{"formula": "free-standing (111) slab of polar orthorhombic (Pca21) HfO2 with 3 cation layers", "case": "polar along c, each face carrying 4 × 2 F in place of 4 O per 45 Å²", "xc": "r2SCAN on r2SCAN+rVV10 geometries", "remark": "not checked against measurements; includes the effect of the field from its faces' net charge; it may have no barrier to the lower form; only metastable", "area-normalized excess energy ΔE/2A (average of both faces, relative to the crystal and free HF and H2O at 0 K) [J/m²]": -0.986, "energy measured from bulk monoclinic (P21/c) and reservoirs of free HF and H2O at 0 K [meV per cation]": -399.1, "E_sub per substitution of 2 F for one O on the pristine slab, using HF and producing H2O (negative when energetically favoured) [eV]": -1.692}
{"formula": "Pca2₁ Hf0.75Zr0.25O2 with 6.25% La on cation sites, compensated by vacancies on 1.56% of O sites", "case": "stress-free, one SQS (Hf23Zr7La2O63), homogeneous switching, polar layers become spacers and spacers become polar", "xc": "HSE06 on r2SCAN+rVV10 geometries", "remark": "not checked against measurements", "energy barrier to polarisation reversal, ΔE_b [meV per formula unit]": 56.3}
{"formula": "the reaction RhF6* → RhF5* + F* on Rh(111) precovered with 6.0 NH per nm²", "case": "1.01 nm² cell", "xc": "rev-vdW-DF2", "remark": "the layer rearranges into a higher form than its reference, and a lower one may exist", "breaking Rh-F bond distance at the TS [Å]": 2.56, "magnitude of the imaginary frequency at the transition state in the rigid-slab approximation [cm⁻¹]": 131, "transition-state net Bader charge of the adsorbate [e]": -1.88, "ZPE(TS) − ZPE(reactant state) [eV]": -0.02}
{"formula": "surface reaction CHCHCHC* + O* ⟶ CCHCHC* + OH* on the Pt(111) slab", "xc": "harmonic transition-state theory on RPBE//rev-vdW-DF2", "common logarithm of the rate constant of the forward reaction in s⁻¹ per site, at 200 °C and unit coverages": -2.3, "common logarithm of the rate constant of the forward reaction in s⁻¹ per site, at 300 °C and unit coverages": 0.3, "common logarithm of the rate constant of the forward reaction in s⁻¹ per site, at 400 °C and unit coverages": 2.2, "log10 of the reverse reaction rate per site in s⁻¹ at unit coverages and 300 °C": 0.3}
{"formula": "ruthenium(0001) carrying a quarter monolayer of oxygen in hcp hollows, (2×2)", "case": "band of the antisymmetric C-H stretch of CH3 bonded to N (the 2nd highest in wavenumber of 3 such; 2 modes per cell) at the reacting site after the step Hf(NMe2)4 → Hf(NMe2)3* + NMe2*, 1.0 nm² per periodic cell", "xc": "rev-vdW-DF2", "remark": "the product may have lower forms", "mean length of the bonds involved in the stretch [Å]": 1.109}
{"formula": "bare Mo(110)", "case": "ordered monolayer of the carboxylic acid C12H22O2 (R-COOH → RCOO* + ½ H2, R = undec-10-enyl), 4.09 molecules per nm², 2 per cell", "xc": "rev-vdW-DF2", "remark": "not checked against measurements; a carboxylate has bent over, and binds through its carbon too", "energy of reaction per attached molecule starting from the unfunctionalised substrate and the gas (negative if downhill) [eV]": -3.12, "reaction energy per unit area relative to the uncoated surface and gas-phase molecules (negative = favorable) [eV/nm²]": -12.8}
{"formula": "monoclinic ZrO2", "sg": "P21/c", "case": "Al on Zr's site next to Hf on Zr's site, charge -1, atom: Al with 6 O at 1.86 to 2.13 Å, part of the defect", "xc": "HSE06 ΔSCF on r2SCAN geometries", "remark": "such values missed their lab check, which had only other elements", "ΔE_B(Al 2p) relative to Al_Zr (q = -1) [eV]": 0.01}
{"formula": "amorphous gallium-zinc oxide (5:1 Ga:Zn)", "case": "O atom (bonded to 2 Ga and 1 Zn; 3.00 Å from the defect) at an O vacancy holding two H (charge +2; as one H on metal and a hydroxyl; the missing O was bonded to 3 Ga; nearest metals Ga at 1.9 Å, Ga at 2.0 Å, Ga at 2.1 Å, Zn at 3.0 Å and Ga at 3.1 Å)", "xc": "LAK on r2SCAN geometries", "remark": "such values missed their lab check; a learned potential made the glass", "¹⁷O quadrupole coupling constant (C_Q) [MHz]": 4.42}
{"formula": "Pca2₁ ZrO2 with 6.25% Nd on cation sites, compensated by vacancies on 1.56% of O sites", "case": "ε_xx = ε_yy = 0% referred to the polar phase's (111) plane, this phase's own lowest-energy orientation, one SQS realization, Zr30Nd2O63", "xc": "r2SCAN+rVV10", "CN_eff(Nd)": 6.5, "mean bond length at Nd sites [Å]": 2.352, "CN_eff(Zr)": 6.6, "mean bond length at Zr sites [Å]": 2.144, "CN_eff(O)": 3.3, "mean bond length at O sites [Å]": 2.149}
{"formula": "rutile tin dioxide", "case": "copper dopant on a tin site (Cu_Sn), charge 0, spin 3/2, about C2v symmetry, nucleus: Cu with 6 O at 1.92 to 2.08 Å, part of the defect and with the most spin", "xc": "HSE06", "remark": "transition-metal guests' couplings missed their lab check; the ground state is unsure; much of the isotropic part may be the PAW potential's error; the orbital term is left out, and may be large", "copper-63 hyperfine interaction along the principal axis of weakest coupling [MHz]": -184, "⁶³Cu hyperfine A-tensor eigenvalue with the second-largest absolute value [MHz]": -193, "principal copper-63 hyperfine component of greatest magnitude [MHz]": -227, "core-electron part A_1c of the ⁶³Cu contact hyperfine coupling [MHz]": -113}
{"formula": "3C-SiC", "sg": "F-43m", "case": "B on C's site next to interstitial H, 3C polytype, charge +1, spin 1/2, about C2v symmetry, nucleus: Si with 4 C at 1.88 to 1.90 Å, 4.78 Å from the atom with the most spin, mean of 2 alike", "xc": "PBEsol on HSE06 geometries", "remark": "probably depends on the cell's size; the isotropic part lacks core polarization", "²⁹Si isotropic hyperfine coupling constant [MHz]": 1.66, "anisotropic HF interaction constant b for ²⁹Si (defined by A∥ = a + 2b) [MHz]": -1.65}
{"formula": "a Si dangling bond (backed by two Si and one O) with added CH3 near the interface of HfO2 on Si(001)", "case": "0.5 Å into the Si from interface 1, the upper (001) face of Si against HfO2", "xc": "r2SCAN", "remark": "one site in one model; shallow levels aren't counted; a lower structure may be missing", "stable charge state throughout the Si band gap [e]": 0.00}
{"formula": "zincblende AlN with 4.17% Nd cation substitution", "case": "fully relaxed Al46Nd2N48 supercell, one special quasi-random structure", "xc": "r2SCAN+rVV10", "cell volume normalized per cation site [Å³]": 21.44}
{"formula": "Al8SbAs7", "sg": "F-43m, #216", "case": "tantalum dopant on an aluminum site (Ta_Al), ordered alloy, 16e Wyckoff site, 4-fold As coordination, average bond length 2.48 Å, chemical potentials of the pure elements", "xc": "rev-vdW-DF2 with HSE06 band edges", "remark": "not checked against measurements", "energy of defect formation with the Fermi level at the gap centre [eV]": 2.99, "stable charge state q at midgap E_F [e]": 1}
{"formula": "Mo(110)–monoclinic HfO2(010)–Mo(110) junction with O added at an areal density of 5.6 nm⁻²", "case": "O atom (bonded to 2 Hf at 2.08 Å and 2 Mo at 2.27 to 2.41 Å; 2.4 Å from the defect's centre; 1.9 Å into the monoclinic HfO2(010) from the electrode's outer plane) at an O vacancy (4.3 Å into the monoclinic HfO2(010) from the electrode's outer plane) in a stack", "xc": "PBEsol ΔSCF on r2SCAN geometries", "remark": "atoms' shifts narrowly missed their lab check; one small model of the interface; a lower structure may be missing", "ΔE_B(O 1s) relative to the same atom in the defect-free system [eV]": -0.02, "initial-state contribution to the O 1s core-level shift relative to the same atom without the defect [eV]": 0.03, "final-state relaxation contribution to the O 1s BE shift vs. the same atom with no defect [eV]": -0.05}
{"formula": "VN (vanadium nitride)", "sg": "P-6m2, #187", "case": "zinc diffusion via vacancies, replacing vanadium, with a vanadium-site vacancy as its partner", "xc": "RPBE on r2SCAN geometries", "remark": "not checked against measurements; a structure wasn't relaxed in its final electronic state", "binding energy of the solute–vacancy pair (positive values mean binding) [eV]": 0.52}